crystal; symmetry; system; method; remark; result
gas-phase reaction CH2CHCCH → CHCHCCH + H; -; -; rev-vdW-DF2//PBE0-D3(BJ); not checked against measurements; reaction enthalpy at 298 K 468.5 kJ mol⁻¹
BN; F-43m; C on B's site, charge +1; PBEsol; -; on-site IFC of C (isotropic) 39.2 eV/Å²
Cl-terminated m-HfO2(-111) (9.2 Cl nm⁻²); -; reaction Hf(OCH3)* + Cl* + CH3OH(g) → Hf(OCH3)2* + HCl(g) at a top Hf atom (originally bonded to 4 O and 3 Cl), lateral cell area of 1.31 nm²; r²SCAN+rVV10; "not checked against measurements; includes the strain of a crowded layer; may include a rearrangement of the surface"; reaction energy for uptake of the ligand -0.34 eV
initially bare Cu(110), after adsorbing 8.4 Cl per nm²; -; 0.72 nm² cell; r²SCAN+rVV10; -; "mean net atomic charge (Bader) before modification, surface Cu that gains 1 added Cl neighbours -0.01 e; mean net atomic charge (Bader) after modification, surface Cu with 1 added Cl neighbours 0.23 e; d_bb(Cu–Cu), mean over intact back bonds, before modification, surface Cu bonded to 1 added Cl 2.490 Å; ⟨d(Cu–Cu)⟩ of the intact back bonds after modification for surface Cu bonded to 1 of the added Cl atoms 2.513 Å"